Calculated properties

formula, symmetry, method, result, lab value
LaZnSb2, P4/nmm, r²SCAN+rVV10, G-modulus 21 GPa; Young modulus 56 GPa, -
Rb2NaBiF6, Fm-3m, DFT-r2SCAN, E_form -2.83 eV atom⁻¹, -
rock-salt KCl, Fm-3m, DFT-PBE, calculated band gap 5.05 eV, "band gap = 8.7 eV (rock salt, mostly low-temperature values)"
lithium tetrathioantimonate, P4̄3n, DFT-r2SCAN, density ρ 2.61 g/cc; E_coh per atom 3.31 eV atom⁻¹, -
F₃SnTl, R3m, r²SCAN+rVV10, V/N 19.8 Å3/atom, -
B₄Co₁₃Pr₂, P6̄m2, DFT-PBE, E_form -0.20 eV atom⁻¹, -
Li2Ni4TiO8, P-1, DFT-r2SCAN, maximum local magnetic moment 1.62 μB; saturation magnetic polarisation J_s 0.17 T; min(E_non-FM) − E_FM -117 meV per magnetic atom, -
Nb2OsB2, P4/mnc, DFT-r2SCAN, magnetic moment 0.00 μ_B/atom, -
Na3V3O8, P-3m1, r²SCAN+U, maximum local magnetic moment 1.44 μB; saturation magnetic polarisation J_s 0.00 T; min(E_non-FM) − E_FM -8 meV per magnetic atom, -
Co₃Fe₆Sn₇, R3̄m, DFT-PBE, E_form -0.02 eV atom⁻¹, -
Cl₃CrRb, P3₁21, PBE+U, magnetic moment 0.80 μ_B/atom, -
hexagonal La2O3, P-3m1, DFT-r2SCAN, calculated minimum vertical gap between the valence and conduction bands 4.35 eV, "La2O3 (C-form, Ia-3): optical gap = 5.6 eV (film, onset of strong absorption, UV absorption edge)"
F₆MgV₂, P3̄1m, r²SCAN+U, V/N 11.6 Å3/atom, -
neodymium digermanate, C2/m, the learned potential PET-OMat, "relative energy ΔE of the lowest-energy competitor found (crystal = 0, energies and relaxed geometries from the same ML force field) 85 meV/atom", -
Br₆MgPd, R3, r²SCAN+rVV10, calculated band gap 1.27 eV, -
AgFePt₂, P4/mmm, DFT-r2SCAN, maximum local magnetic moment 3.58 μB; saturation magnetic polarisation J_s 0.00 T; abs((N_↑ − N_↓)/(N_↑ + N_↓)) at E_F 0.0 %; min(E_non-FM) − E_FM -97 meV per magnetic atom, -
CsLiPt, P4/nmm, DFT-HSE06, calculated minimum vertical gap between the valence and conduction bands 1.47 eV, -
BaPbBr4, P4/mmm, r²SCAN+rVV10, calculated minimum vertical gap between the valence and conduction bands 3.16 eV, -
Br₃GaRb, Fm3̄m, rev-vdW-DF2, density ρ 4.07 g/cc; energy relative to competing phases 81 meV/atom, -
RbOH, P4mm, r²SCAN+rVV10, magnetic moment 0.00 μ_B/atom, -
cubic thallium cadmium trifluoride, -, DFT-PBE, V/N 18.1 Å3/atom, -
B₂Ho₂Ir₅, R3̄m, DFT-PBE, V/N 15.1 Å3/atom, -
beta-Co2As2O7, C2/m, r²SCAN+U, density ρ 4.80 g/cc, -
hedenbergite (CaFeO₆Si₂), -, DFT-PBE, E_form -2.49 eV atom⁻¹, "formation enthalpy = -2844.2 kJ/mol (hedenbergite, 298 K)"